First-principles data

- CaMgGe(100) surface (Pnma), 7.4 Å thin film: GGA-PBEsol work function 2.24 eV
- Zr₂Pd₂AlSb(110) surface (I4̄2d), 8.8 Å thin film: r²SCAN work function 3.89 eV
- Ru2Si (C2/m), (001) surface, 16.2 Å film: HSE12s work function 4.36 eV
- Nb2WMoC4 (P3m1), (11-20) surface, 7.4 Å film: HISS work function 4.06 eV
- InSn(001) surface (Pmmn), 20.1 Å thin film: HSE work function 4.12 eV
- nickel monosilicide(100) surface (Pmmn), 8.8 Å thin film: r²SCAN+rVV10 work function 4.92 eV; vs observed: NiSi (Pnma): work function = 4.82 eV
- Zr2O, (010) film, about 8 Å thick: PBEsol+SOC work function 3.82 eV
- SrAuBi₂(100) surface (P4/nmm), 7.1 Å thin film: r²SCAN work function 3.40 eV
- VNi₅(100) surface (Cmmm), 7.0 Å thin film: OFR2 work function 4.76 eV
- Co₈In(001) surface (I4/mmm), 5.3 Å thin film: GGA-PBEsol work function 4.63 eV
- Zr6C3O2 (C2/m), (110) surface, 9.4 Å film: HSE work function 3.20 eV
- TiMoAl₄, (001)-oriented film, t_film ≈ 12 Å, surface ∥ parent {001}_tet, Nb replacing the outermost Ti: HSE work function 4.02 eV
- Sn₄BiTe₅(110) surface (I4/m), 21.1 Å thin film: r²SCAN work function 3.79 eV
- GdPdTl(101̄0) surface (P6̄2m), 6.7 Å thin film: r²SCAN work function 3.41 eV
- BaPt₂Ga₂, (100)-oriented film, approx. thickness 9 Å, In instead of the outermost Ga: GGA-PBEsol work function 3.42 eV
- TaNb₂CrN₂(100) surface (P4/nmm), 9.2 Å thin film: HSE work function 3.65 eV